compound	symmetry	theory	result	measured
orthorhombic InAu6Mg	Amm2, no. 38	r²SCAN	formation energy from the elements -0.26 eV/atom	-
BiTaO4	C2/c	r²SCAN	distance to the convex hull 147 meV per atom; cohesive energy 5.88 eV/atom; mass density 7.98 g/cm³; formation enthalpy with spin-orbit coupling -2.189 eV/atom	BiTaO4 (phase not stated): density = 9.149 g/cm³ (from XRD lattice parameters)
hexagonal In3Lu5	P63/mcm, no. 193	r²SCAN	Lu 5d contribution to N(EF) in states per eV per Lu atom 1.14; Lu 4f contribution to N(EF) in states per eV per Lu atom 0.003; In 5s contribution to N(EF) in states per eV per In atom 0.019; In 5p contribution to N(EF) in states per eV per In atom 0.69	-
cubic PuScK2O6	Fm-3m, no. 225	r²SCAN	net spin moment 0.00 μB/atom	-
Ca3Pt3In	Cmcm	r²SCAN	Ca 3d contribution to N(EF) in states per eV per Ca atom 0.23; Pt 5d contribution to N(EF) in states per eV per Pt atom 0.18; In 5s contribution to N(EF) in states per eV per In atom 0.077; In 5p contribution to N(EF) in states per eV per In atom 0.47	-
monoclinic FeZrSc	C2/m, no. 12	r²SCAN + SOC	MCA constant 0.25 MJ/m³; MAE 0.094 meV per magnetic atom	-
orthorhombic MoV12Ge3	Pmmm, no. 47	r²SCAN	400–700 nm absorption cross section per volume of a sphere in water in the small-particle limit 11 μm²/μm³; 700–1350 nm absorption cross section per volume of a sphere in water in the small-particle limit 3.2 μm²/μm³	-
FrRa2Co2F9	R3m	r²SCAN+U	distance to the convex hull 7 meV per atom; mass density 7.07 g/cm³; formation enthalpy with spin-orbit coupling -3.196 eV/atom	-